interstitial oxygen in amorphous indium gallium zinc oxide (In:Ga:Zn = 5:1:6), at a site where it rests at charge 0 as a peroxide ion, with O bonded to In at 2.17 Å, Zn at 2.21 Å, In at 2.55 Å, and O bonded to In at 2.13 Å, In at 2.38 Å, In at 2.41 Å | HSE06 (relaxed in HSE06) (remark: a learned potential made the glass; not checked against measurements, and a related check on crystals missed; one site in one model) | effective two-electron correlation energy (U_eff): -0.46 eV
tungstenite (tungsten disulfide) (space group P6_3/mmc, No. 194), K incorporated on the W sublattice | r2SCAN+rVV10 (remark: this charge state isn't settled) | minimum K–S interatomic distance in charge state -1: 2.61 Å | K off-site displacement, q = -1: 0.27 Å
c-boron nitride, Na in an interstitial position, defect charge +1, concentration 1e20 cm⁻³, carrier-phonon scattering not included | r2SCAN + T-matrix and Boltzmann transport (remark: this method missed its lab check on dopants that give free carriers; the defect's scattering is probably a little low) | average inverse phonon lifetime due to defects at 3 THz: 0.78 ns⁻¹ | average inverse phonon lifetime due to defects at 4 THz: 2.8 ns⁻¹ | average inverse phonon lifetime due to defects at 6 THz: 21 ns⁻¹ | average inverse phonon lifetime due to defects at 8 THz: 120 ns⁻¹ | average inverse phonon lifetime due to defects at 12 THz: 290 ns⁻¹ | average inverse phonon lifetime due to defects at 16 THz: 190 ns⁻¹
wurtzite AlN with Lu on 8.33% of the cation sites, (0001) film at -3% biaxial strain, one quasi-random Al44Lu4N48 cell | DFT-r2SCAN (remark: not checked against measurements) | unit-cell edge length a: 3.066 Å | c-axis lattice parameter: 5.117 Å
Ir(111) (clean surface), N atom (bonded to 2 C and Ti, and to Ir of the surface; one of 3 alike) of intact adsorbed Ti(NMe2)4, at a coverage of 0.98/nm² | RPBE ΔSCF on r2SCAN+rVV10 geometries (remark: its lab check passed, but had no case like this) | N 1s binding energy (referenced to the Fermi level, calibrated to one measured line): 398.70 eV
InGaZnO4 (amorphous, low density, 5.24 g/cm³), Zn atom (neighbours O at 1.93, 1.95 and 1.99 Å; H at 1.72 Å; nearest metal Zn at 2.85 Å; 1.72 Å from the defect) at an O vacancy holding one H (charge -1; as H on metal; the missing O was bonded to 2 In and 2 Zn; nearest metals Zn at 2.1 Å, In at 2.2 Å, In at 2.3 Å, Zn at 2.3 Å and Ga at 3.4 Å) | r2SCAN ΔSCF (remark: not checked against measurements; a learned potential made the glass; it may ionize in a larger cell; metals trap two of the electrons, and in HSE06 such forms are almost never as stable as charge +1; without the cell's charged background, about 0.2 eV higher per unit of positive charge) | Zn 2p XPS binding energy shift vs. the mean over Zn atoms in the defect-free film: -0.13 eV
interstitial N at the coincidence interface of C54 TiSi2(001) with Si-terminated 3C-SiC(111), area per solute 0.59 nm², commensurate at 3:7 surface cells, twist angle of 10.7°, in-plane strains of 1.6% and 1% in SiC, lattice axes labelled a < b < c | RPBE (remark: the same calculation in r2SCAN missed its lab check; an idealized interface, with no sites tried inside the SiC; includes a transfer of charge that parted faces wouldn't have) | ΔW_sep per solute atom (Rice-Wang), solute on the SiC fracture surface, negative for embrittlement: 0.46 eV
the gas-phase dissociative electron attachment e⁻ + Ta(CF3)Cl4 → Ta(CF3)Cl3⁻ + Cl | r2SCAN-D4//ωB97X-D3(BJ) (remark: not checked against measurements) | thermodynamic threshold (T = 0 K): 1.75 eV
diamond-cubic Ge (space group Fd-3m), Li on Ge's site, charge -1, 2 unpaired electrons, no free-carrier scattering, 1e20 defects/cm³ | r2SCAN + T-matrix and Boltzmann transport (remark: this method missed its lab check on dopants that give free carriers; leaves out scattering by the defect's spin or reorientation; rough, as its electronic state depends on the k-points; rough, as an atom is too loosely held to be harmonic) | lattice thermal conductivity (LTC) at T = 200 K: 31.1 W/m·K | lattice thermal conductivity (LTC) at T = 400 K: 19.8 W/m·K | lattice thermal conductivity (LTC) at T = 600 K: 14.9 W/m·K
amorphous SiO2 surface bearing 4.1 OH groups per nm², reaction O-[C8H11O2Si]* + HfCl4 → O-HfCl3* + [C8H11O2Si]Cl at a full inhibitor layer of trimethoxy(phenyl)silane (bound by SiPh(OMe)3 + H* → SiC8H11O2* + CH4O; 2.1 per nm²), 1.45 nm² surface unit cell | rev-vdW-DF2//r2SCAN+rVV10 (remark: not checked against measurements; one patch of a glass that a learned potential made; the slab has a lower form) | ΔE‡ relative to the separated reactants: 1.37 eV | activation barrier from the adsorbed state: 2.43 eV | adsorbed-product state energy with respect to the isolated reactants: 0.37 eV | net reaction energy with reactants and products at infinite separation: 0.88 eV
HfO2 in the tetragonal P42/nmc structure with Fe replacing 6.25% of the cations, charge-balanced by vacancies on 1.56% of the O sites, cell and ions relaxed to zero stress, single Hf30Fe2O63 SQS cell | HSE06 on r2SCAN+rVV10 geometries (remark: not checked against measurements; the tetragonal cell is distorted, and is tetragonal only on average) | calculated bandgap energy (counting any defect levels): 4.1 eV
3-layer stack of MoSi2N4 in AbBcBbA CaAbAaC AbBcBbA stacking, atomic planes listed from the bottom, A/B/C for anions and a/b/c for cations | optB86b-vdW (remark: not checked against measurements) | out-of-plane distance between the interfacial atomic planes of layers 1 and 2 from the bottom: 2.987 Å | out-of-plane distance between the interfacial atomic planes of layers 2 and 3 from the bottom: 2.987 Å
bare silicon (001) wafer surface, 2×1 reconstructed, reaction GeH4(g) → GeH3* + H* (dissociative adsorption; GeH3 goes to the Ge atom and H to the Si atom) at the two atoms of one dimer (bare Si and bare Ge), surface cell area 2.36 nm² | transition-state theory on HSE06-D3(BJ)//r2SCAN+rVV10 (remark: r2SCAN+rVV10 missed its lab check on barriers) | log10 k_ads→TS (k in s⁻¹) at 800 °C: 10.2 | log10 k_ads→TS (k in s⁻¹) at 1000 °C: 10.6
the reaction CH3C* → CH2C* + H* on Si-terminated CoSi2(111) | rev-vdW-DF2 | length of the breaking C-H bond in the transition state: 1.61 Å | magnitude of the imaginary frequency at the transition state in the rigid-slab approximation: 1070 cm^-1 | transition-state net Bader charge of the adsorbate: -1.15 e | zero-point energy contribution to the forward activation barrier: -0.16 eV
P-doped amorphous SiO2 (PSG) with eight Si atoms for every P atom (simulation cell Si32P4O74), reaction P-O + HF → P-F + H-O of one molecule with one P-O bond, mean value for 3 representative bonds | PBE0-D3(BJ) on r2SCAN+rVV10 geometries (remark: barely checked against measurements; the glass is a bond-switching model; probably about 0.2 eV too low, to judge by coupled cluster on molecules; the H passes by way of another atom; at some sites a higher saddle may lie on the way) | transition-state energy relative to the gas-phase molecule and pristine glass: 1.05 eV | barrier to reaction from the molecule's energetically most favourable state beside the bond: 1.45 eV
zinc-blende indium phosphide (space group F-43m, No. 216), Au incorporated on the In sublattice, total magnetic moment 1 μB for q = -1 and 0 μB for q = -2 | HISS (remark: such barriers missed their lab check, and real ones can be far lower) | classical e⁻ capture barrier (CCD curve crossing, q_initial = -1): 0.57 eV | ΔEb for e⁻ capture (Marcus), initial charge state -1: 0.54 eV | Marcus activation energy for hole capture by the defect in charge state -2: 1.08 eV
alpha-SnO (space group P4/nmm), interstitial H next to interstitial H, charge 0, atom: Sn with 4 O at 2.20 Å, 2.3 Å from the defect | r2SCAN ΔSCF (remark: such values missed their lab check, which had only other elements) | ΔEB(Sn 3d) relative to the perfect crystal: -0.13 eV | initial-state contribution to the Sn 3d core-level shift relative to the perfect crystal: -0.20 eV | final-state contribution to the Sn 3d core-level shift relative to the perfect crystal: 0.07 eV
gaseous Sn(dmamp), name: (1-dimethylamino-2-methyl-2-propoxo)tin | ωB97M-V//ωB97X-D3(BJ) | Sn 5p character of the vertically ionized orbital: 90 % | O 2p character of the vertically ionized orbital: 6 % | RMS radius of the vertically ionized orbital: 2.0 Å
substitution of H2O in [VCl(H2O)5]²⁺ by Cl⁻ to give [VCl2(H2O)4]⁺ in water | ωB97M-V/SMD//B3LYP-D4 with 12 explicit outer waters (remark: this method missed its lab check; the method's mean absolute error on like measurements is 1.8 log units) | lg K for complex formation at 25 °C: -1.5 | standard Gibbs free energy of reaction at 25 °C: 8.5 kJ mol⁻¹
amorphous Al2O3 film surface carrying 7.2 fluorine atoms per nm², reaction AlCl2* + F* → Al vacancy + AlFCl2(g) at a top Al atom (originally bonded to 2 O and 2 F), surface unit cell of 1.11 nm² | RPBE//r2SCAN+rVV10 (remark: not checked against measurements; a state may be metastable; one patch of a glass that a learned potential made; the surface is metastable, as it has a lower form) | ΔE_des of the etch product: 1.62 eV
gaseous BMeI2⁻, doublet, anion of: diiodo(methyl)borane | ωB97X-D3(BJ) | d(B–C): 1.590 Å | boron–iodine distance (centre to ligand): 2.243 Å | θ(C–B–I): 113 deg | I–B–I interatomic angle: 111 deg
gas-phase reaction Te(NEt2)2 → TeH(NEt2) + EtN=CHMe | ωB97M(2)//PBE0-D3(BJ) (remark: not checked against measurements) | ΔH_rxn at 298 K: 51.0 kJ mol⁻¹
F-decorated Ge dangling-bond defect (two Ge-Ge back bonds, one Ge-O back bond) close to the Ge(001)-SiO2 interface, z = 0.6 Å into Ge, with z = 0 at interface 1 | DFT-r2SCAN (remark: one site in one model; shallow levels aren't counted; a lower structure may be missing) | stable charge state throughout the Ge band gap: 0.00 e
clean MgO(100), surface Mg atom (bonded to 4 O, and to 2 F of the adsorbate; 0.2 Å above the adsorbate-free surface's top heavy atom) beside reacted CF2 (split into CO (with O from the slab, on Mg) and 2 × F (on Mg)), at a coverage of 0.71/nm² | r2SCAN+rVV10 (remark: other products may be lower) | min. Mg-O bond distance: 2.03 Å | length of the longest magnesium–oxygen bond: 2.35 Å | d_min(Mg_surf–F_ads): 1.87 Å | length of the longest magnesium–fluorine bond to the adsorbed species: 2.37 Å